Calculated properties

compound, system, functional, remark, "maximum energy along the proposed reaction path, relative to the gas-phase reactant [eV]"
the reaction AlI3* → AlI2* + I* on Al/Ni-terminated NiAl(110) precovered with 22.4 Ni per nm², 0.94 nm² cell, RPBE//rev-vdW-DF2, no saddle was found on the path; a reactant or product has no intact minimum, -2.32
"SiBr2I2(ads) → SiBr2I(ads) + I(ads) on TiSi(210) (Si termination, b < c < a setting)", -, optB88-vdW//rev-vdW-DF2, "the same calculation in rev-vdW-DF2 missed its lab check; it probably has a faster way to split; no saddle, as the path falls straight to the products; further bonds break past the saddle", -2.26